HSE06 hybrid DFT gives cubic TiPtSi (#216) (at 2 GPa) a calculated direct gap E_g,dir of 2.662 eV.

r2SCAN meta-GGA predicts that TiOsTe (F-43m) (on the lattice of TiFeTe) (remark: doubtful: two programs disagree under PBEsol) has a calculated direct gap E_g,dir of 1.845 eV.

RS-DDH gives tetragonal BeH2 (#122) (-3.6% uniaxial strain along [100], other dimensions held) a calculated direct gap E_g,dir of 8.084 eV.

MS2 gives tetragonal InGa2P3 (#119) (-2.4% biaxial strain in the (001) plane) a calculated direct gap E_g,dir of 1.770 eV.